Simulation summary

formula & space group & theory & formation energy [eV/atom] \\
\hline
RhPt$_2$SnBi$_2$ & P$\bar{3}$m1 & r2SCAN+rVV10 & -0.3 \\
Ba$_4$La$_2$Cu$_5$TaO$_{14}$ & P4/mbm & GGA-PBEsol & -2.2 \\
Ag15MoI2F12 & C2/m & r²SCAN & -0.9 \\
AgBiCuSbS$_4$ & Pmn2$_1$ & r2SCAN+D4 & -0.3 \\
Sr$_3$Cd$_3$Si$_4$O$_{14}$ & Cm & r²SCAN & -2.7 \\
LiB$_3$N & P$\bar{3}$m1 & r²SCAN & -0.4 \\
Sr$_5$Bi$_2$Te$_2$ & R$\bar{3}$m & r2SCAN+rVV10 & -1.4 \\
LaCo & Cmcm & r²SCAN & 0.0 \\
CsZr$_8$Ga$_2$Si$_4$As$_2$ & Cmmm & r²SCAN & -1.0 \\
Mn$_2$Pt$_5$Cd$_3$ & P4/mmm & r²SCAN & -0.5 \\
Ti$_4$Si$_6$SeS & Amm2 & r²SCAN & -0.8 \\
cubic antiperovskite Mg$_3$AsN & - & r2SCANh & -0.9 \\
In$_4$TeSe$_3$ & R$\bar{3}$m & r2SCAN+rVV10 & -0.6 \\
Ta$_9$W$_{12}$SnBi & P4mm & r²SCAN & -0.1 \\
Y$_5$Ag$_2$Bi & I4/mcm & r²SCAN & -0.4 \\
LuTa$_5$C$_6$ & C2/m & r²SCAN & -0.7 \\
LaAgBi$_{22}$Al$_8$O$_{48}$ & Pm & r2SCANh & -1.7 \\
Ni$_{11}$V$_8$O$_{32}$ & P$\bar{1}$ & r2SCAN+U & -1.8 \\
Ca3TeO6 & P-31c & r²SCAN & -2.6 \\
YPt$_7$Si$_6$ & R$\bar{3}$m & r²SCAN & -0.7 \\
MgZnMo$_3$O$_8$ & P6$_3$mc & r²SCAN & -2.2 \\
Ba$_2$(O$_2$)$_2$·H$_2$O & Fmm2 & r²SCAN & -1.7 \\
CuBe$_3$AlO$_5$ & P3m1 & r²SCAN & -2.7 \\
Co$_{16}$Al$_{14}$SiB & Amm2 & r²SCAN & -0.5 \\
InTaSe$_2$ & P$\bar{6}$m2 & r2SCAN+rVV10 & -0.7 \\
Ba$_9$Sn$_4$O$_{17}$ & I$\bar{4}$ & r²SCAN & -2.6 \\
Sr$_3$La$_2$Co$_4$FeO$_{15}$ & R3m & r²SCAN & -2.3 \\
ZnFe$_7$O$_{12}$ & P$\bar{1}$ & r2SCAN+U & -1.6 \\
Li2SnTe3 & C2/m & r2SCAN+rVV10 & -0.6 \\
MgZnTeSe & P3m1 & HSE & -1.0 \\
NaZr$_2$O$_2$ & R$\bar{3}$m & r²SCAN & -2.2 \\
Ba4Te3 & R-3m & r2SCAN+rVV10 & -1.8 \\